DFT results

[r2SCAN on r2SCAN+rVV10 geometries] polar o-phase (Pca21) Hf0.5Zr0.5O2 (011) film with 8 layers of metal ions and vacuum on both sides, polar axis c, Hf and Zr in alternate planes, with 1 × (O added as a peroxide) on each face per 37 Å² cell, faces named by its polarization as cut (remark: not checked against measurements; the film left that phase as it relaxed, and what it became depends on the search): surface excess energy per unit area relative to the parent crystal and gaseous O2 at 0 K, averaged over both sides = 1.454 J/m2, ΔE vs. bulk m-phase (P21/c) and free O2 at 0 K = 479.8 meV per cation, vacuum-level shift on going from the negatively to the positively polarised face = 0.01 eV